First-principles data

Q: What does r2SCAN+rVV10 with HSE06 band edges give for Li on Cd's site in Cd3BeSe4 (P-43m) (remark: further charges may be stable)?
A: The unpaired electron count at charge 0 is 1 and the unpaired electron count at charge -1 is 0.00.

Q: What does DD-RSH-CAM give for a Li-on-Cd substitution in defect chalcopyrite CdAl2Te4 (I-4, no. 82) (remark: further charges may be stable)?
A: The charge-state transition level (−1/0) referenced to the VBM is 0.35 eV and the charge-state transition level (−1/0) under the CBM is 2.55 eV.